Calculated properties

WC predicts that A15 Nb3Sn (Pm-3n) has a near-Fermi-level density of states (DOS, window half-width ≈ 0.2 eV) of 1.489 states/eV per atom. MS0 predicts that La2PtAuZn4 (No. 38) has a near-Fermi-level density of states (DOS, window half-width ≈ 0.2 eV) of 0.540 states/eV per atom. r2SCAN predicts that HfRuCoGa (No. 216) has a near-Fermi-level density of states (DOS, window half-width ≈ 0.2 eV) of 0.111 states/eV per atom. WC gives TiRe2Mo (No. 225) a near-Fermi-level density of states (DOS, window half-width ≈ 0.2 eV) of 0.391 states/eV per atom and a mean Fermi velocity ⟨vF⟩ of 4.149 10⁵ m/s. PBEsol gives Ti3Mo5 (No. 5) a near-Fermi-level density of states (DOS, window half-width ≈ 0.2 eV) of 0.905 states/eV per atom, an arithmetic mean of the Voigt and Reuss shear moduli of 69.91 GPa, an E_VRH of 188.6 GPa, a Poisson's ratio (Voigt–Reuss–Hill average) of 0.349, a longitudinal sound speed in the polycrystalline material of 5.977 km/s and an aggregate shear-wave velocity VS of 2.879 km/s. PBEsol predicts that CuAlSn2O6 (No. 146) has a near-Fermi-level density of states (DOS, window half-width ≈ 0.2 eV) of 0.689 states/eV per atom, an arithmetic mean of the Voigt and Reuss shear moduli of 73.26 GPa, an E_VRH of 192.1 GPa, an elastic tensor component C11 of 315.7 GPa, an elastic tensor component C12 of 154.7 GPa and an elastic tensor component C13 of 96.40 GPa. PBEsol+SOC gives MnFe2Pt3 (No. 123) (remark: not the ground state) a near-Fermi-level density of states (DOS, window half-width ≈ 0.2 eV) of 0.956 states/eV per atom, a maximum local spin moment of 3.662 Bohr magnetons and a max. abs. orbital moment on a single atom of 0.093 Bohr magnetons. PBEsol gives In2BNP2 (No. 8) a near-Fermi-level density of states (DOS, window half-width ≈ 0.2 eV) of 0.064 states/eV per atom.